Calculated properties

According to r2SCAN+rVV10 on rev-vdW-DF2 geometries, an ordered monolayer of the alcohol C12H26O (R-OH → RO* + H*, R = dodecyl, H* on a surface anion) on bare β-Ga2O3(010) (remark: not checked against measurements; the uncoated surface has a lower, rebuilt form; a small difference, which magnifies errors; at one density or more, includes a rearrangement of the surface) has a grafting energy per additional molecule between grafting densities of 1.46 and 2.91 nm⁻² (negative = favourable) of -2.7 eV.

According to rev-vdW-DF2, an ordered monolayer of the amine C10H6F17N (R-NH2 → RNH2*, R = 1H,1H,2H,2H-perfluorodecyl) on clean iridium (111) surface (remark: not checked against measurements; a thicker slab probably binds a little more strongly; a small difference, which magnifies errors) has a grafting energy per additional molecule between grafting densities of 2.24 and 2.62 nm⁻² (negative = favourable) of -2.0 eV and a grafting energy per additional molecule between grafting densities of 2.62 and 3.14 nm⁻² (negative = favourable) of -1.4 eV.

According to rev-vdW-DF2, an ordered monolayer of the carboxylic acid C7HF5O2 (R-COOH → RCOO* + H*, R = pentafluorophenyl, H* on a surface anion) on pristine AlN(10$\bar{1}$0) (remark: not checked against measurements; a small difference, which magnifies errors) has a grafting energy per additional molecule between grafting densities of 2.59 and 3.24 nm⁻² (negative = favourable) of -5.3 eV and a grafting energy per additional molecule between grafting densities of 3.24 and 4.32 nm⁻² (negative = favourable) of -2.7 eV.

At the rev-vdW-DF2 level, an ordered monolayer of the carboxylic acid C7H6O2 (R-COOH → RCOO* + H*, R = phenyl, H* on a surface anion) on unmodified ZrO$_2$(001) in the monoclinic phase (remark: not checked against measurements; the surface may rebuild to a lower form; a small difference, which magnifies errors; at one density or more, includes a rearrangement of the surface) shows a grafting energy per additional molecule between grafting densities of 2.48 and 3.73 nm⁻² (negative = favourable) of -2.3 eV.

At the optB88-vdW on rev-vdW-DF2 geometries level, an ordered monolayer of the alcohol C10H5F17O (R-OH → RO* + H*, R = 1H,1H,2H,2H-perfluorodecyl, H* on a surface anion) on bare GaN(10-10) (remark: not checked against measurements; a small difference, which magnifies errors) shows a grafting energy per additional molecule between grafting densities of 2.03 and 2.43 nm⁻² (negative = favourable) of -3.1 eV and a grafting energy per additional molecule between grafting densities of 2.43 and 3.04 nm⁻² (negative = favourable) of -3.9 eV.